Calculated properties

cubic perovskite MnRbF3, +2% equibiaxial strain in (001) | TPSS (remark: doubtful) | direction-averaged hole mass mh (harmonic mean): 3.089 m_0
NbTa3O10 in No. 6, -3.6% equibiaxial strain in (001), other strain components zero | DFT-PBEsol | direction-averaged hole mass mh (harmonic mean): 2.019 m_0 | strain-induced change in total energy: 57.84 meV atom⁻¹ | direction-averaged in-plane stress σip (positive for tension): -16.74 GPa
FeVP in No. 216 | SCAN | direction-averaged hole mass mh (harmonic mean): 0.964 m_0
As2Se5 in Fdd2 | PBE+D3(BJ) (remark: doubtful) | direction-averaged hole mass mh (harmonic mean): 0.893 m_0
Zr2Y2O7 pyrochlore, -1.6% equibiaxial strain in (001) | DFT-PBEsol (remark: doubtful) | direction-averaged hole mass mh (harmonic mean): 0.821 m_0
Sr2HfSnO6 in I4/m | DFT-PBE (remark: doubtful) | direction-averaged hole mass mh (harmonic mean): 2.025 m_0
cubic SrTiO3 in Pm-3m | rSCAN (remark: doubtful) | direction-averaged hole mass mh (harmonic mean): 1.156 m_0
4H-SiC, -0.8% equibiaxial strain in (11-20) | PBE+rVV10L | direction-averaged hole mass mh (harmonic mean): 0.634 m_0 [measured: unstrained SiC (4H, P63mc): hole mass 1 m_e (300 K)]